DFT-r2SCAN run on CoPt₂Ni (110) [Pmm2], film thickness 6.5 Å finished: E_vac − EF = 5.2 eV
DFT-PBEsol run on Ti₂Se (110) [C2/m], film thickness 9.8 Å finished: E_vac − EF = 3.6 eV
DFT-r2SCAN run on ordered Sr₀.₅Ca₀.₅Si₂ (100) [I4̄m2], film thickness 6.5 Å finished: E_vac − EF = 3.5 eV
vdW-DF3-opt2 run on MgSc3In2, (110) film, about 8 Å thick, with Al for the outermost In finished: E_vac − EF = 4.0 eV
DFT-PBEsol run on ordered Mg₀.₅Zn₀.₅La (110) [P4/mmm], film thickness 8.0 Å finished: E_vac − EF = 3.2 eV
DFT-PBEsol run on Fe₃Ni (100) [Immm], film thickness 8.6 Å finished: E_vac − EF = 4.2 eV
r²SCAN+SOC run on RuPt₂ (001) [I4/mmm], film thickness 5.8 Å finished: E_vac − EF = 5.5 eV
DFT-PBEsol run on TiIr₂Ga (100) [I4/mmm], film thickness 6.1 Å finished: E_vac − EF = 4.6 eV
r²SCAN+SOC run on Ir5Rh4 [I4/mmm], (001) surface, 5.7 Å film finished: E_vac − EF = 5.2 eV
DFT-HSE06 run on Zr₂TiCu, film, in (110) orientation,, ~11 Å thick finished: E_vac − EF = 3.9 eV
rev-vdW-DF2 run on TaIr₃ (0001) [R3̄m], film thickness 4.5 Å finished: E_vac − EF = 5.1 eV
optB88-vdW run on PtSnNb₂S₈ [Pm], 2D form, 2-layer stack finished: E_vac − EF = 6.0 eV
vdW-DF-C09 run on Pd₄AuIn (100) [C2/m], film thickness 8.4 Å (remark: doubtful) finished: E_vac − EF = 4.7 eV
DFT-PBEsol run on CaMgLa2 [P4/mmm], (110) surface, 5.7 Å film finished: E_vac − EF = 3.1 eV
rev-vdW-DF2 run on ZrTiPt2Si2 [Pmc21], (010) surface, 7.4 Å film finished: E_vac − EF = 4.2 eV
DFT-HSE06 run on Zr4FeGa [P4/mcc], (110) surface, 13.7 Å film finished: E_vac − EF = 3.1 eV
SCAN+rVV10 run on Nb₅S₂ (110) [I4/mmm], film thickness 4.7 Å finished: E_vac − EF = 4.0 eV
DFT-r2SCAN run on VNbCSn (112̄0) [P6̄m2], film thickness 4.7 Å finished: E_vac − EF = 3.9 eV
r²SCAN+SOC run on Sc5PtAu4 [P4/mmm], (110) surface, 4.7 Å film finished: E_vac − EF = 3.7 eV
optB88-vdW run on TiPd, film, in (100) orientation,, ~11 Å thick finished: E_vac − EF = 4.4 eV
r²SCAN+SOC run on Mg2YAu2 [I4/mmm], (100) surface, 6.1 Å film finished: E_vac − EF = 3.6 eV
DFT-PBEsol run on Y₃Co (001) [Pnma], film thickness 15.4 Å finished: E_vac − EF = 3.4 eV
MS-B86bl run on CrAs2 [Cmc21], (010) surface, 5.7 Å film (remark: doubtful: the cells may be in different spin or electronic states, so their differences needn't come from the stated change) finished: E_vac − EF = 4.9 eV
optB86b-vdW run on MgNbCo₂, film, in (110) orientation,, approximately 9 Å thick, with Ir on the outermost Co sites finished: E_vac − EF = 4.4 eV
BEEF-vdW run on Co₂Pt (110) [I4/mmm], film thickness 3.7 Å finished: E_vac − EF = 5.2 eV
DFT-r2SCAN run on ordered Ba₂Si₀.₅Ge₀.₅ (101̄0) [R3̄m], film thickness 9.6 Å finished: E_vac − EF = 2.0 eV
HSE12s run on BaCu₂Ga₅ (010) [Immm], film thickness 17.7 Å finished: E_vac − EF = 4.0 eV
DFT-r2SCAN run on PtAg₈ (001) [I4/mmm], film thickness 8.0 Å finished: E_vac − EF = 4.3 eV
DFT-HSE06 run on CaCu2Zn2 [I4/mmm], (100) surface, 8.2 Å film finished: E_vac − EF = 3.6 eV
DFT (LDA) run on Ca₂Cu₂Sn (010) [C2/c], film thickness 11.2 Å finished: E_vac − EF = 3.5 eV
DFT-HSE06 run on Pd4Ag [Immm], (001) surface, 6.9 Å film finished: E_vac − EF = 5.1 eV
MS-B86bl run on Ti₅TaCo₆, film, in (010) orientation,, roughly 12 Å in thickness, a {110} face of the cubic parent, outermost cobalt substituted with platinum (remark: doubtful) finished: E_vac − EF = 4.2 eV